{"compound": "SiMe3(OMe) adsorbed on Si(100)-(2×1), with one OH and one H on each dimer, and every OH on the same side of the row", "system": "associative (non-dissociative) adsorption at 0.85 nm⁻²", "method": "RPA@PBEsol//r²SCAN+rVV10", "remark": "not checked against measurements", "E_slab+ads − E_slab − E_ads,free [eV]": -0.57}
{"compound": "reduced-density amorphous InGaZnO4 (ρ = 5.24 g cm⁻³)", "system": "O atom (bonded to 2 In and 1 Zn; to 2 In and 2 Zn without the defect; 3.72 Å from the defect) at an O vacancy holding two H (charge 0; as two H on metals; the missing O was bonded to 2 In and 2 Zn; nearest metals Zn at 2.1 Å, In at 2.2 Å, Zn at 2.6 Å, In at 3.2 Å and Ga at 3.4 Å)", "method": "LAK on r²SCAN geometries", "remark": "such values missed their lab check; a learned potential made the glass; includes a lasting rearrangement of the glass", "C_Q (e²qQ/h) of ¹⁷O [MHz]": 4.53}
{"compound": "low-cristobalite SiO2(101) (single-silanol coverage: 4.9 nm⁻²)", "system": "band of the Si-O stretch of OH bonded to Si (mixed with the bend of CH bonded to two C and Hf; motion of the slab's own bonds; the lower in wavenumber of 2 such; 2 modes per cell) at the reacting site after the step O-H* + HfCp(NMe2)3 → O-Hf(C5H5)(NMe2)2* + HNMe2, computational cell 1.6 nm² in area", "method": "rev-vdW-DF2", "remark": "such values missed their lab check in r2SCAN+rVV10; the product may have lower forms", "mean harmonic wavenumber weighted by IR intensity [cm^-1]": 882}
{"compound": "reaction Ru(MeCp)2(g) + 12 H2(g) → Ru(s) + 5/2 C2H4(g) + 7 CH4(g)", "method": "ωB97M(2) with measured sublimation enthalpies", "remark": "the same calculation in ωB97M-V missed its lab check", "reaction enthalpy at 298 K [eV]": -5.51}
{"compound": "gas-phase reaction GaH2(hmds) → GaH + SiMe3(NHSiMe3)", "system": "hmds: bis(trimethylsilyl)amido", "method": "PBE0-D3(BJ)", "magnitude of the imaginary vibrational frequency at the first-order saddle point [cm^-1]": 1421, "interatomic distance between gallium and hydrogen in the transition state, for the bond that breaks [Å]": 1.599, "interatomic distance between gallium and nitrogen in the transition state, for the bond that breaks [Å]": 2.116, "dTS(N-H), forming bond [Å]": 1.544}
{"compound": "pristine TiN(100)", "system": "reaction SiMe2Cl2 → SiMe2Cl* + Cl* (SiMe2Cl2 = dichlorodimethylsilane), 1.16 nm² of surface per supercell", "method": "r²SCAN+rVV10", "remark": "not checked against measurements", "reaction energy from the separated reactants to the adsorbed products [eV]": -1.73}
{"compound": "gas-phase ion-pair formation e⁻ + SiEtCl2 → SiCl2⁻ + C2H5⁺ + e⁻", "method": "PBE0-D3(BJ)//ωB97X-D3(BJ)", "remark": "not checked against measurements", "thermochemical threshold Eth(0 K) [eV]": 8.86}
{"compound": "β-Si3N4 (0001) with surface densities of 6.0 nm⁻² for NH2 and 6.0 nm⁻² for NH", "system": "surface N atom (bonded to 2 H and Si, and to Ru of the adsorbate; donating an H bond to N; 0.1 Å above the adsorbate-free surface's top heavy atom) beside the adsorbed product of the step Ru(dmbd)(CO)3 → Ru(dmbd)(CO)2* + CO (dmbd = 2,3-dimethylbutadiene), surface concentration Γ = 0.67 nm⁻²", "method": "r²SCAN+rVV10", "remark": "the product may have lower forms", "N-H bond distance [Å]": 1.02, "N-Si bond distance [Å]": 1.78, "N–Ru(ads) bond length [Å]": 2.30, "H···A contact length of the donated hydrogen bond (A = N) [Å]": 2.17}